{"formula": "NiAl(110)/Bi2In4S9(001) interface", "xc": "r2SCAN+rVV10", "remark": "this method failed a lab check: work of separation", "work of separation [J m⁻²]": 1.15}
{"formula": "KLaO2(0001)/Ta2O5(110) interface", "xc": "r2SCAN+rVV10", "work of separation [J m⁻²]": 1.91, "shortest interfacial contact distance [Å]": 1.93, "interface dipole (ID) [eV]": -4.69}
{"formula": "CdZnTe2(001) [zincblende (100)]/SrTiN2(001) interface", "xc": "r2SCAN+rVV10", "work of separation [J m⁻²]": 0.94, "shortest interfacial contact distance [Å]": 1.94, "interface dipole (ID) [eV]": 2.24}
{"formula": "TbZn(111)/fcc Co(111) interface", "xc": "r2SCAN+rVV10", "work of separation [J m⁻²]": 3.36, "shortest interfacial contact distance [Å]": 2.46, "ΔΦ (TbZn relative to Co) [eV]": -1.27}
{"formula": "Sn(100)/ScAlN2(100) [wurtzite (11-20)] interface", "xc": "r2SCAN+rVV10", "remark": "this method failed a lab check: work of separation", "work of separation [J m⁻²]": 1.14}
{"formula": "Zr3AlN(021)/Zr3N4(100) interface", "xc": "r2SCAN+rVV10", "remark": "this method failed a lab check: work of separation", "work of separation [J m⁻²]": 3.60}
{"formula": "Im-3m Fe(111) on P63/mmc Cd(0001)", "xc": "r2SCAN+rVV10", "work of separation [J m⁻²]": 2.33, "shortest interfacial contact distance [Å]": 2.65, "ΔΦ (Fe relative to Cd) [eV]": 0.03}
{"formula": "BiO2(100)/SeO2(100) interface", "xc": "r2SCAN+rVV10", "work of separation [J m⁻²]": 0.17, "shortest interfacial contact distance [Å]": 3.00, "interface dipole (ID) [eV]": -0.29}